Computed values

| Compound | Space group | Case | Theory | Remark | Result |
|---|---|---|---|---|---|
| Si–Si bond cleavage by aqueous NH2O⁻ at the (100)-like Si(OH)2-Si edge site of the H-terminated Si10 cage cluster | - | 3 additional explicit H₂O, etchant at 1 mol L⁻¹, associative reaction path | r2SCAN-D4/SMD//B3LYP-D4 | this method missed its lab check | Gibbs energy barrier at 25 °C (largest rise from the reactants or any minimum reached first) 43.6 kJ/mol; log10 of the Eyring rate per bond in s⁻¹ (25 °C, 1 mol/L of etchant) 5.1 |
| adsorbate-free Ta (110) facet | - | C atom (in C2H5; bonded to 3 H and C, and to Ta of the surface) of reacted GaEt3 (split into C2H5Ga (on Ta), C2H5 (on Ta), C2H4 (on Ta) and H (on Ta)), θ = 0.81 nm⁻² | RPBE ΔSCF on r2SCAN+rVV10 geometries | not checked against measurements; other products may be lower | core-level C 1s binding-energy shift (relative to C bonded to 3 H and C in gaseous GaEt3, after adding the adsorbate-free surface's work function) -0.40 eV |
| hexagonal molybdenum phosphide | P-6m2 | free-standing (11-20) nanofilm (thickness 0.65 nm), slab of 4 atomic layers, ordered F adlayer (5.6 atoms/nm²) on the top surface | DFT (r2SCAN) | - | density of states at the Fermi level (per atom of the conductor) 0.578 states/(eV atom) |
| monoclinic gallium oxide | - | substitutional Li on the Ga site paired with substitutional S on the O site, charge +1, spin 1/2, on the Ga site with 4 O at a mean 1.84 Å and the O site with 3 Ga at a mean 1.91 Å, about C1 symmetry, nucleus: Ga with 5 O at 1.93 to 2.07 Å and 1 S at 2.38 Å, 2.38 Å from the atom with the most spin | DD-PBE0 on HSE06 geometries | this charge is never the stable one; the sign means little, as η is near 1 | quadrupole coupling eQVzz/h of ⁶⁹Ga 8.81 MHz |
| NH3-promoted aqueous-phase hydrolysis of the Al-N linkage in the Al(OH)2(H2O)-NHAl(OH)2(H2O) cluster representing AlN | - | hydrolysis in 1 M etchant with 3 extra explicit solvent waters | ωB97M-V/C-PCM//B3LYP-D4 | this method missed its lab check; the metal has fewer neighbors than in many solids, so may react far more easily than its film; the metal may hold too few waters; ωB97M-V's barriers on metals are below measured ones; forms with a further bridge, which can be much lower, were left out | Gibbs energy barrier at 25 °C (largest rise from the reactants or any minimum reached first) 36.1 kJ/mol; log10 of the Eyring rate per bond in s⁻¹ (25 °C, 1 mol/L of etchant) 6.5 |
| cubic boron nitride | F-43m | substitutional C on the N site paired with substitutional C on the N site, charge -1, spin 1/2, about C2v symmetry, nucleus: B with 4 N at 1.55 to 1.57 Å, 3.05 Å from the atom with the most spin, mean of 4 alike | r2SCAN on HSE06 geometries | - | quadrupole coupling eQVzz/h of ¹¹B -0.14 MHz; net spin on the atom (in its Voronoi cell) 0.003 electrons |
| InGaZnO4 | P2/m | Al on Zn's site next to a vacancy of Zn, with its cations ordered, net spin 1 μB at charge 0 and 0 μB at charge -1 | DD-r2SCAN | one charge is never the lowest (negative U) | transition level above valence band (0/-1) 1.51 eV; transition level below conduction band (0/-1) 2.57 eV |
| amorphous In-Zn oxide (In:Zn = 1:5) | - | Zn atom (bonded to 4 O; 3.05 Å from the defect) at interstitial H (charge +1; as a hydroxyl; nearest metals Zn at 2.4 Å, Zn at 2.4 Å, Zn at 2.5 Å, Zn at 2.8 Å and Zn at 2.8 Å) | LAK on r2SCAN geometries | such values missed their lab check; a learned potential made the glass | quadrupole coupling C_Q of ⁶⁷Zn 29.8 MHz |
| aqueous conversion of [Hg(C5H7O2)(H2O)3]⁺ (seesaw, singlet, ligand bound by 1 C) to [Hg(C5H7O2)(H2O)2]⁺ (T-shaped, singlet, ligand bound by 1 C) | - | balanced by liquid water; ligand, in any protonation state: acetylacetonate | ωB97M-V/SMD//B3LYP-D4 with 12 explicit outer waters and a learned potential's vibrations | not checked against measurements; unsure by about 10 kJ/mol | standard Gibbs energy change at 25 °C 10.0 kJ/mol |
| bare bixbyite In2O3(111) | - | surface In atom (bonded to 5 O, and to N of the adsorbate; 1.2 Å below the adsorbate-free surface's top heavy atom) beside intact adsorbed pyridine, coverage 0.56 per nm² | PBEsol ΔSCF on r2SCAN+rVV10 geometries | - | core-level In 3d5/2 binding-energy shift (relative to the substrate's own line) 0.21 eV |
| an α-In2Se3-type monolayer of AlGaSe2Te (Se-Al-Te-Ga-Se from the bottom) | - | relaxed from a polar start, fourfold metal below and sixfold above | r2SCAN+rVV10 | not checked against measurements; rough, as the gap is nearly or fully closed; the polar form is unstable; another form is lower than the polar one | thickness between its outer atomic planes 6.61 Å; height of the middle anion above the metals' mean 0.361 Å; out-of-plane 2D polarization (positive upward) -11.89 pC/m; electrostatic potential step (vacuum above minus below) -1.343 V |
| I adsorbed on clean Au(100), coverage 0.7 nm⁻² | - | removal of one surface atom as Au(g), cell area 1.34 nm² | RPBE//r2SCAN+rVV10 | not checked against measurements; an upper bound | removal energy (at the easiest site found, with any ligands taken from the surface) 2.69 eV |
| α-alumina | - | substitutional Mg on the Al site paired with substitutional N on the O site, charge 0, spin 1, about C1 symmetry, nucleus: Al with 5 O at 1.83 to 1.96 Å and 1 N at 1.93 Å, 1.93 Å from the atom with the most spin | DD-PBE0 on HSE06 geometries | - | quadrupole coupling eQVzz/h of ²⁷Al -3.20 MHz; net spin on the atom (in its Voronoi cell) 0.003 electrons |
| amorphous Si-O-C network in which 9% of the atoms are C and none are H (model stoichiometry Si42C10O64) | - | reaction Si-O + CH3OH → Si-OCH3 + H-O of one molecule with one Si-O bond, in the reaction product, for a 1.67 Å bond chosen as representative, where the Si under attack was bound to 3 O and 1 C and the departing O to 2 Si at 131° to the bond | r2SCAN+rVV10 | the glass is a bond-switching model | Bader charge of the attacked Si 3.13 e; Bader charge of the leaving O -1.48 e; Bader charge of the molecule's O -1.41 e; Bader charge of the transferred H 0.67 e |
| added helium atom in amorphous WN | - | one model cell, saddle point controlling the easiest unbounded migration path, neighbouring W (1.76 Å) and N (1.79, 2.05 Å), no ZPE | RPBE on rescaled r2SCAN geometries | not checked against measurements; for H in metallic glasses such barriers are mostly above the measured ones; a learned potential made the glass | activation energy of permeation (per atom, from He gas) 4.22 eV; activation energy of diffusion 3.14 eV |
| hydroxylated monoclinic-phase HfO2(-111) slab with 2.3 on-top OH, 2.3 bridging OH and 2.3 H2O per nm² | - | reaction O-H* + AlMe2(OiPr) → O-AlMe(OiPr)* + CH4 (first ligand exchange), surface supercell of 1.31 nm² | RPBE//r2SCAN+rVV10 | r2SCAN+rVV10 missed its lab check on barriers; other bonds change too | activation barrier (from the adsorbed state) 0.73 eV |